TiSe in Pnma, No. 62 by PBEsol+DMFT => largest lasting moment of a d shell in the paramagnet 0.238 μB, largest instantaneous moment of a d shell 1.637 μB, mass enhancement of the quasiparticles 1.357
TiO$_3$ in Cmcm, No. 63 by PBEsol+DMFT => largest lasting moment of a d shell in the paramagnet 0.033 μB, largest instantaneous moment of a d shell 1.163 μB
Sn$_3$Ni$_4$Sb in C2/c, No. 15 by PBEsol+DMFT => largest lasting moment of a d shell in the paramagnet 0.062 μB, largest instantaneous moment of a d shell 0.966 μB, mass enhancement of the quasiparticles 1.216
Mn$_2$LaGeSi in I4mm, No. 107, +1% (001) biaxial strain by PBEsol+DMFT => largest lasting moment of a d shell in the paramagnet 2.183 μB, largest instantaneous moment of a d shell 2.781 μB